| Crystal | Symmetry | System | Method | Remark | Result | observed |
|---|---|---|---|---|---|---|
| CaSn2Cd3O6 | P4mm | on the lattice of CaSn2Zn3O6 | LDA | - | near-Fermi-level density of states (DOS, window half-width ≈ 0.4 eV) 0.262 states/eV per atom | - |
| L21 Co$_2$MnSi | - | under biaxial strain of +1.6% in the (001) plane | PBEsol | - | near-Fermi-level density of states (DOS, window half-width ≈ 0.2 eV) 0.311 states/eV per atom; mean carrier speed at the Fermi energy 5.027 10⁵ m/s; spin polarisation in the vicinity of the Fermi level 96.77 %; largest local magnetic moment (spin contribution) 2.949 μ_B; strain energy per atom 5.163 meV per atom; average in-plane stress (σ$_{xx}$ + σ$_{yy}$)/2 (tensile > 0) 5.021 GPa | unstrained Co2MnSi (Heusler, Fm-3m): ordered moment 3.57 μB (for Mn) |
| NiGe$_2$F$_6$ | C2/m | - | HSE06 | - | computed band-gap energy 4.7 eV | - |
| CuFe$_2$Zr$_3$ | P4/mmm | - | r²SCAN | - | near-Fermi-level density of states (DOS, window half-width ≈ 0.2 eV) 0.549 states/eV per atom | - |
| LiLuNiSi | F-43m | - | LDA | - | directional harmonic mean hole mass ⟨1/m$_h$*⟩⁻¹ 0.357 m_0; Voigt–Reuss–Hill shear modulus 68.37 GPa; VRH-averaged elastic modulus E 173.0 GPa; C$_{11}$ 208.0 GPa; C$_{12}$ 80.44 GPa | - |
| Cd$_2$HgSSe$_2$ | Imm2 | - | HSE06 | - | θ$_D$ from elastic constants 184.3 K | - |
| PtTiGe | P4/nmm | under biaxial strain of +2.25% in the (001) plane | PBEsol | - | near-Fermi-level density of states (DOS, window half-width ≈ 0.2 eV) 0.410 states/eV per atom; strain energy per atom 12.11 meV per atom; average in-plane stress (σ$_{xx}$ + σ$_{yy}$)/2 (tensile > 0) 4.630 GPa | - |
| magnesium zirconate | R-3c | - | HSE06 | - | heat of formation -3.2 eV/atom | - |
| Ni3Au2AgGe2 | Amm2 | - | r²SCAN | - | cell volume per atom 15 Å³ per atom | - |
| CuMg$_3$N | Pm-3m | - | PBEsol | - | cell volume per atom 15 Å³ per atom | - |
| Fe$_3$CrTi$_4$ | P4/mmm | - | MVS | - | computed band-gap energy 0.0 eV | - |
| Ni$_7$Ti | P-6m2 | - | vdW-DF2 | doubtful: it includes the strain energy of another functional's geometry | heat of formation -0.1 eV/atom | - |
| WTaO$_5$ | C2/c | - | r²SCAN | - | length of lattice vector a 8.376 angstrom; length of lattice vector b 6.363 angstrom; lattice constant c 6.947 angstrom; crystallographic density D$_x$ 8.733 g/cm3; average nearest-neighbor distance 1.922 angstrom; angle β between the conventional lattice vectors a and c 114.0 degrees | - |
| CoCaS$_2$O$_8$ | C2/m | uniaxial strain ε = +1% along [100] | HSE06 | - | net magnetization 0.2 μB/atom | - |
| TaMo2 | Fd-3m | - | MACE-MPA-0 (machine-learned potential) | - | heat of formation 0.0 eV/atom | - |
| FeCr$_3$ | Pm-3n | - | LDA | doubtful | lowest q = 0 optical phonon frequency ν$_{opt}$ (minus sign if imaginary) 154.1 1/cm | - |